r²SCAN gives an interstitially incorporated N2 molecule in underdense amorphous InGaZnO4 (density 5.24 g cm⁻³) (q = 0, N2 molecule with no N–metal bonds) (remark: a learned potential made the glass) a N-N bond length of 1.093 Å, a highest harmonic wavenumber of the defect's atoms, with the host held of 2414 cm-1 and a mean Bader charge of that N of -0.01 e.